Q: What does DFT-PBEsol give for CuAgZnSiTe₄ (I4̄, tetragonal)?
A: The bulk modulus is 55 GPa.

Task: estimate the DFT-HSE06 result for Nb₅Mo₃ (P4/mmm, tetragonal) (at 6 GPa) (remark: without LO-TO splitting).
Answer: top optical phonon 270 cm⁻¹